DFT results

Crystal  System  Method  Shortest distance from the molecule's H to the surface's Cu [Å]  max. Δd/d_0 of the molecule's Mo-H bonds on adsorption [%]  sum of the Bader net atomic charges over the adsorbed molecule [e]
Cu (111), bare  bis(cyclopentadienyl)dihydridomolybdenum adsorbed, A = 0.88 nm² per cell  r2SCAN+rVV10  1.77  6  0.08